Simulation summary

compound & space group & system & functional & remark & result \\
\hline
one Sn atom on free-standing monolayer 1H-MoS2 with Nb in place of one Mo & - & - & RPBE on r²SCAN+rVV10 geometries & the same calculation in r2SCAN+rVV10 missed its lab check & −ΔE$_{ads}$ at the most stable site, relative to the free atom 2.01 eV; energy at the penetration transition state, referenced to the free atom 4.97 eV; most favourable site energy, adatom on the perfect sheet taken as zero -1.38 eV; transition-state energy for passing through the sheet, relative to an adatom on the pristine sheet 5.60 eV \\
reaction Mo((CH3)3CN)2(N(CH3)2)2* → Mo((CH3)3CN)2(N(CH3)2)* + N(CH3)2* on Si-terminated hexagonal MoSi2(10-11) & - & - & rev-vdW-DF2 & this method puts whole depositions too far uphill & reaction energy at infinite separation of the adsorbed species -1.70 eV \\
clean W(110) surface & - & reacted Sn(NMe2)4 (split into C4H12N2Sn (on W) and 2 × C2H6N (on W)), at a coverage of 0.88/nm² & r²SCAN on r²SCAN+rVV10 geometries & other products may be lower & post-adsorption work function φ 3.32 eV \\
Sb_6 cluster on α-cristobalite SiO$_{2}$(101) with 4.9 single silanols per nm² & - & before reaction with the surface & r²SCAN+rVV10 & this method missed its lab check; the flat form isn't level & energy of the heaped or upright form less the flat-lying form -1.96 eV \\
ZB indium monophosphide & - & Ru replacing In & DFT-HSE06 & less sure for a partly filled d or f shell; a charge may not be stable & (-/0) thermodynamic transition level above the valence band edge 1.41 eV; (-/0) thermodynamic transition level below the conduction band edge 0.00 eV \\
cleavage of the NbCl$_{2}$–O bond in gas-phase NbOCl$_{2}$ & - & - & PBE0-D3(BJ)//ωB97X-D3(BJ) & not checked against measurements & ΔE$_{diss}$(0 K) 7.11 eV \\
amorphous In-Zn-O with In:Zn = 1:5 & - & Zn atom (bonded to 4 O; 2.90 Å from the defect) at interstitial H (charge -1; as H on metal; nearest metals Zn at 1.6 Å, Zn at 1.9 Å, Zn at 2.4 Å, Zn at 2.4 Å and Zn at 2.9 Å) & LAK on r²SCAN geometries & such values missed their lab check; a learned potential made the glass; usually not the lowest form at this charge & electric quadrupole interaction constant C_Q(⁶⁷Zn) -17.5 MHz \\
gaseous RuCl4 & - & name: ruthenium tetrachloride & binary-encounter-Bethe (BEB) theory on Hartree-Fock orbitals with an ωB97M-V threshold & not checked against measurements; Hartree-Fock's electronic state may differ from DFT's; a ground state's spin is unsure & peak electron-impact TICS 16.1 Å²; electron ionization (EI) cross-section peak energy 75 eV \\
0.5 ML O(3-fold hollow)/Mo(110)-(2×1) & - & Cl atom (bonded to 3 Mo of the surface) of reacted MoOCl4 (split into Cl3MoO (on Mo and O) and Cl (on Mo)), at a coverage of 0.89/nm² & PBEsol ΔSCF on r²SCAN+rVV10 geometries & not checked against measurements; other products may be lower & Cl 2p3/2 binding energy shift relative to Cl bonded to Mo in gas-phase MoOCl$_{4}$ (work function of the adsorbate-free surface added) -1.65 eV \\
gas-phase reaction Ir(C5Me5)(C2H4)2 → Ir(C5Me5)(C2H4) + C2H4 & - & - & ωB97M-V//PBE0-D3(BJ) & not checked against measurements & bond dissociation energy at 298 K (as an enthalpy) 200.2 kJ mol⁻¹; ΔG (298 K, 1 bar) 147 kJ mol⁻¹; ΔG (500 K, 1 bar) 111 kJ mol⁻¹; ΔG (700 K, 1 bar) 76 kJ mol⁻¹ \\
gaseous PtF4 & - & name: platinum tetrafluoride & PBE0-D3(BJ)//ωB97X-D3(BJ) & the singlet is spin-contaminated, so the true gap is probably about twice this & E(singlet) − E(triplet) 0.25 eV \\
gas-phase dissociative ionization e⁻ + YEtCl2 → YCl2⁺ + C2H5 + 2 e⁻ & - & - & B2GP-PLYP-D3(BJ)//ωB97X-D3(BJ) & not checked against measurements & thermochemical onset at 0 K 9.34 eV \\
the reaction cyclo[CH(O)CHCH2CHCHCH]* + O* → cyclo[CCH(O)CHCHCHCH2]* + OH* on Rh(211) & - & - & optB88-vdW//rev-vdW-DF2 & the same calculation in rev-vdW-DF2 missed its lab check & activation energy E$_{a}$ (reference: reactants adsorbed separately) 1.13 eV \\
cleavage of the POI–I bond in gas-phase POI$_{2}$ & - & - & B2GP-PLYP-D3(BJ)//ωB97X-D3(BJ) & not checked against measurements & ΔE$_{diss}$(0 K) 0.62 eV \\
one excess H2O in molecular or dissociated (2 OH) form in a-InGaZnO (In/Ga/Zn = 4/1/1) & - & at a site beside a void where it rests at charge 0 as two hydroxyls, with O bonded to In at 2.29 Å, In at 2.30 Å, In at 2.36 Å, and O bonded to In at 2.16 Å, In at 2.26 Å, In at 2.29 Å & DD-PBE0 & a learned potential made the glass; not checked against measurements, and a related check on crystals missed; one site in one model; includes a lasting rearrangement of the glass & energy of two hydroxyls relative to the intact molecule -0.66 eV \\
Cu(111) surface with an adatom & - & reaction Cu* + HCOOH(g) → Cu(HCOO)* + 0.5 H2(g) at the added Cu atom (originally bonded to 3 Cu), surface unit cell of 1.37 nm² & RPBE//r²SCAN+rVV10 & not checked against measurements & energy change on ligand uptake -0.33 eV \\
tungsten aluminium boride MAB phase & - & r2SCAN-optimized geometry with lattice parameters c < a < b & HSE06 + Boltzmann transport with a constant mean free path & the same calculation in r2SCAN missed its lab check; a component's sign depends on the scattering that is assumed; so anisotropic that a polycrystal's value can lie far from the mean & low-field ordinary Hall constant at 295 K for a field applied along the a direction (positive if hole-like) -17.4 ×10⁻¹⁰ m³/C; 295 K ordinary Hall coeff. (low field, B along b, − for electrons, + for holes) -6.83 ×10⁻¹⁰ m³/C; 295 K low-field ordinary Hall coefficient (B along c, electrons negative, holes positive) -8.68 ×10⁻¹⁰ m³/C; directionally averaged low-field Hall coefficient R$_{0}$ at T = 295 K -11.0 ×10⁻¹⁰ m³/C \\
O-deficient, Er-doped monoclinic HfO$_{2}$ (P21/c), 12.5% of cation sites holding Er and 3.12% of O sites empty for charge neutrality & - & fully relaxed Hf$_{28}$Er$_{4}$O$_{62}$ supercell, one special quasi-random structure & DFT-r2SCAN & not checked against measurements & shortest pseudocubic lattice parameter 5.159 Å; intermediate pseudocubic lattice constant 5.200 Å; longest pseudocubic axis 5.320 Å \\
monoclinic HfO2 & P21/c & B on Hf's site, charge -1, atom: Hf with 7 O at 2.00 to 2.30 Å and 1 B at 2.55 Å, 2.6 Å from the defect & r²SCAN ΔSCF & such values missed their lab check, which had only other elements; the frozen core may make Hf's shifts 10 to 20% too large & Hf 4f core-electron binding energy shift (ΔCEBE) relative to the pristine lattice 0.07 eV; Hf 4f initial-state CLS vs. defect-free bulk 0.07 eV; final-state contribution to the Hf 4f core-level shift relative to the perfect crystal 0.00 eV \\
the gas-phase dissociative electron attachment e⁻ + CoCl2Br → CoClBr + Cl⁻ & - & - & CCSD(T)//ωB97X-D3(BJ) & not checked against measurements; some of this molecule's thresholds have a large triples correction & thermochemical onset at 0 K -1.66 eV \\
Fe⁻ + H channel of DEA to gaseous FeH & - & - & B2GP-PLYP-D3(BJ)//ωB97X-D3(BJ) & not checked against measurements; spin-contaminated & thermochemical onset at 0 K 1.45 eV \\
molybdenite (molybdenum(IV) sulfide) & P6$_{3}$/mmc & interstitial N atom & G0W0 from r²SCAN + r²SCAN+rVV10 relaxation energies & a lower state may be missing; not converged with the cell's size; not checked against measurements & (-/0) thermodynamic transition level above the valence band edge 0.68 eV \\
amorphous TiO$_{2}$ (4.1 OH per nm²) that has undergone O-H* + MoOF$_{4}$ → O-MoOF$_{3}$* + HF & - & reaction MoOF3* + H2 → MoHOF2* + HF, 1.46 nm² surface unit cell & optB88-vdW//r²SCAN+rVV10 & not checked against measurements; one patch of a glass that a learned potential made & transition-state energy relative to the separated reactants 1.16 eV; reaction energy to the adsorbed products, relative to the separated reactants 0.76 eV; ΔE, separated reactants → separated products 1.37 eV; energy required to desorb the gaseous product 0.60 eV \\
Rh(CH$_{2}$CHCH$_{2}$)(CO)$_{2}$* → Rh(CH$_{2}$CHCH$_{2}$)(CO)* + CO* reaction on silicon-terminated MnP-type RhSi(011) (axes b < a < c) & - & - & RPBE//rev-vdW-DF2 & - & activation energy from the adsorbed reactant 0.41 eV; transition-state energy referenced to the vapour-phase reactant -0.63 eV \\